First-principles data

NiCu2 (space group Fm-3m), Co substituting for Ni, 1 in 8 | LDA (remark: doubtful) | total spin moment m_s of the cell 0.450 Bohr magnetons | max. atomic spin moment m_s 0.917 Bohr magnetons
MgCdHgTe3 (space group Imm2, no. 44) | HSEsol | calculated widest band gap in the vicinity of the Fermi level 1.297 eV | calculated electronic gap between occupied and empty levels 1.297 eV
Si3C(11-20) surface (space group R3m, no. 160), thickness t = 3.4 Å | PBEsol | ionization potential 4.95 eV
Hf2ZrSi3N8 (space group P1) | PET-OMAD-S (machine-learned potential) | mean atomic volume 11.6 Å3/atom
TaW(010) surface (space group Cmmm, no. 65), thickness t = 13.7 Å | PBEsol | calculated band gap 0.00 eV
TaWN2(11-20) surface (space group P3m1, no. 156), thickness t = 7.6 Å | r2SCAN | E_vac − E_F 3.58 eV
Zr4CuAuSe8 (space group F-43m) | PBEsol | mixing energy relative to Zr2CuSe4 and Zr2AuSe4 in the Fd-3m structure 4.891 meV per atom
Re4As6S3 (space group R3m, no. 160) | r2SCAN (remark: doubtful) | average DOS within approximately ±0.4 eV of the Fermi level 0.065 states/eV per atom